r2SCAN predicts that tetragonal Ba$_2$YTaO$_6$ has an E above hull of 0.0 meV per atom, a crystal binding energy relative to isolated atoms of 6.80 eV atom⁻¹, a calculated density of 7.05 g/cm³ and a spin-orbit-corrected formation energy per atom of -3.476 eV atom⁻¹.